non-crystalline SiO2 with 4.1 surface OH groups per square nanometer, reaction O-H* + ZnEt2 → O-ZnEt* + C2H6 (ZnEt2 = diethylzinc) at a full inhibitor layer of (dimethylamino)trimethylsilane (bound by SiMe3(NMe2) + H* → SiC3H9* + C2H7N; 2.8 per nm²), 1.45 nm² surface unit cell
functional: r2SCAN+rVV10
remark: one patch of a glass that a learned potential made; the slab has a lower form
Bader charge of the reacting O atom at the transition state: -1.51 e
Bader charge of the reacting H atom at the transition state: 0.48 e
Bader charge of the reacting Zn atom at the transition state: 0.97 e
Bader charge of the reacting C atom at the transition state: -0.42 e